Calculated properties

AlBr₃Cl₂SeTeY₂ in P1̄ / HSE06 / computed minimum direct band gap: 3.66 eV
Ag2In2TeSe3 in C2 / r²SCAN+rVV10 / volume: 29.0 Å3/atom
B₂GaLiO₅ in Ima2 / r2SCAN / bulk modulus B: 123 GPa
Al₂Ge₂Tb in P3̄m1 / r2SCAN / ΔEf: -0.50 eV per atom
AsIZn₂ in I4̄2d / r²SCAN+rVV10 / ΔEf: -0.38 eV per atom
InSn₄Sr in Immm, (001) face / r2SCAN / γ_surf: 0.48 J/m²
C₈Nb in P6/mmm / PBEsol with the coupling to phonons / electronic specific heat coefficient γ: 11.32 mJ/(mol K²)
B₈F₁₂O₈Si in P1 / r2SCAN / ΔEf: -2.86 eV per atom
Ge₃N₂O₃ in Cmc2₁, (110) face / r2SCAN / IP: 6.92 eV
IrLaNdO₆Rh in P2₁ / HSE06 (remark: 4f levels left out) / computed minimum direct band gap: 2.18 eV
orthorhombic CaMoO₃ / r²SCAN+U with independent particles and r²SCAN+U's gap, where absorption reaches 1 per μm (remark: by direct transitions alone, 0.22 eV above the indirect gap) / E(α = 1 μm⁻¹): 1.48 eV
CdI₆Sn₂ in R3̄ / r²SCAN+rVV10 / computed energy gap: 2.22 eV
La₂N₃NbO₃Ti in P2₁ / MPB, on r²SCAN with the gap of HSE06 / smallest centre-to-centre separation of a waveguide pair at λ = 633 nm: 548 nm
O₆Pt₂Ti in P321, temperature: 300 / Boltzmann equation in PET-MAD, on a structure that the potential relaxed and DFT didn't / off-diagonal fraction κOD/κL at 300 K (phonon Boltzmann transport, MLFF): 1.20 % / MLIP-BTE ratio of four-phonon to total scattering for heat-conducting modes at T = 300 K: 2.7 % / mean free path above which phonons carry half of the heat at 300 K (Boltzmann transport, machine-learned potential): 161.8 nm / phonon thermal conductivity along a at 300 K from the BTE with MLIP force constants: 25.93 W m⁻¹ K⁻¹ / MLIP-based phonon thermal conductivity in the b direction at 300 K from Boltzmann transport theory: 25.93 W m⁻¹ K⁻¹ / κL along c at 300 K (MLIP-BTE): 34.78 W m⁻¹ K⁻¹
Cu₃RbSe₂ in C2/m / r²SCAN+rVV10 / ΔEf: -0.51 eV per atom
MoV₂ in I4/mmm, (001) face / r2SCAN / γ_surf: 2.99 J/m²
chalcopyrite lithium indium ditelluride in I4̄2d, gap: G0W0, wavelength: 589, thickness: 500 / r²SCAN+rVV10 with independent particles and G0W0's gap, at long wavelengths / n(0) (IPA): 2.48 / static birefringence Δn (IPA): 0.003
AgAu₃O₆ in P1, temperature: 900, bands: hse06, carriers: electrons, doping: 19 / r²SCAN's bands fitted to HSE06's (with spin-orbit coupling) / Eg used (HSE06+SOC): 1.74 eV
Ag₂CdSe₄Sn in Pmn2₁ / r2SCAN / volume: 28.0 Å3/atom
Y6BeI12 in Pm / r2SCAN (remark: the magnetic order is undecided) / net spin moment: 0.21 μB/atom
O₃₄RhTa₁₃ in P1̄ / r²SCAN+rVV10 / calculated density: 8.86 g/cm3 / ΔE vs. competing phases: 7 meV atom⁻¹ / cohesive energy Ec: 7.41 eV per atom
CdO₂Sr in Fd3̄m, carriers: electrons, per-atom: 0.1 / r2SCAN / r2SCAN superconducting Tc for n-type doping of 0.1 electrons/atom: 34.1 K / Tc (anisotropic, r2SCAN, 0.1 e⁻/atom doping): 34.5 K / r2SCAN λep at 0.1 e⁻/atom doping: 3.69 / Allen-Dynes logarithmic average frequency ωln for n-type doping of 0.1 carriers per atom, calculated with r2SCAN: 9.7 meV
diboron trioxide (B₂O₃) in Imm2, temperature: 300 / HSE06 / highest principal lattice thermal conductivity at 300 K from the Peierls–Boltzmann equation with the HSE06 hybrid functional: 221.01 W m⁻¹ K⁻¹ / HSE06-BTE average κ_lat at 300 K with no isotope scattering: 159.81 W m⁻¹ K⁻¹ / relative contribution of four-phonon processes to the scattering of heat-carrying modes at 300 K, from the Boltzmann transport equation with HSE06: 1.1 % / phonon mean free path at 50% cumulative lattice thermal conductivity at 300 K (BTE, HSE06): 107.2 nm / phonon thermal conductivity along a at 300 K from the BTE with HSE06 force constants: 221.01 W m⁻¹ K⁻¹ / lattice thermal conductivity κb at 300 K from HSE06 BTE calculations: 131.67 W m⁻¹ K⁻¹ [experimental value: B2O3 (amorphous): thermal conductivity 0.58 W/(m K) (300 K)]
CdHfN₂ in R3̄m / HSE06 / computed energy gap: 2.80 eV
ordered AgIn₀.₅Al₀.₅Se₂ in I4̄, carriers: electrons / full matrix elements in PBEsol, on HSE06's bands / full-matrix-element electron mobility: 780 cm²/(V s)
K2TaSbO6 in R3 / DD-RSH-CAM with spin-orbit coupling / computed energy gap: 6.46 eV
strontium magnesium tungstate (Sr₂MgWO₆) in I4/m / r²SCAN+U / ΔEf: -3.01 eV per atom
palladium diarsenide (PdAs₂) in Pnnm / PBEsol / resistivity ρ at 300 K: 19.4 uOhm cm
Cd₅I₄P₂ in Pm, bands: hse06, direction: fastest, kelvin: 300, field: 100, length: 50 / ensemble Monte Carlo (on r²SCAN's valleys corrected by HSE06) / peak drift velocity vp of electrons: 1.04 10⁷ cm/s / field E at which electron vd reaches 90% of v_max: 30 kV/cm / electric field at peak electron drift velocity: 39 kV/cm / electron velocity roll-off from the peak field Ep to 2E_p: 28 % / electron drift velocity vd at E = 100 kV/cm: 0.65 10⁷ cm/s / mean electron energy ⟨E⟩ (F = 100 kV/cm): 0.690 eV
Al₂MoSi₄W₂ in C222 / r2SCAN / volume: 13.9 Å3/atom
InO₈SbSn₂ in Immm / TASK / computed energy gap: 2.15 eV
CaCo₂RuSb₄TaTiV in R3m / PBEsol / ΔEf: -0.51 eV per atom